amorphous InGaZnO4 of low density (4.75 g/cm³), Ga atom (neighbours O at 1.82, 1.84 and 1.88 Å; H at 1.73 Å; nearest metal Zn at 2.96 Å; 1.7 Å from the defect) at an O vacancy holding one H (charge +1; as H on metal; the missing O was bonded to 2 Ga and 1 Zn; nearest metals Ga at 1.7 Å, Ga at 1.9 Å, Zn at 2.3 Å, Ga at 3.6 Å and In at 3.8 Å) by r2SCAN ΔSCF (remark: not checked against measurements; a learned potential made the glass; without the cell's charged background, about 0.2 eV higher per unit of positive charge) → Ga 2p BE shift vs. mean Ga BE of the defect-free film 0.57 eV
OH-covered SiO2 (101) surface (α-cristobalite model) with 4.9 (Si-O)3Si-OH groups per nm², etch step (*O)3Si(OH) + H2O(g) + H2O(g) → (*O)2Si(OH)2 + *OH + H2O(g) (H2O breaking the Si-O back bond, with a second H2O as the proton's relay), periodic surface cell, 1.63 nm² in area by ωB97M-V//r2SCAN+rVV10 (remark: not checked against measurements) → total adsorption energy of both molecules before reaction, negative if bound -1.38 eV, overall reaction energy, separated reactants to separated products 0.38 eV, E_rxn at the best site found, isolated reactants to isolated products -0.12 eV, ΔE from separated reactants to adsorbed products, prior to desorption 0.00 eV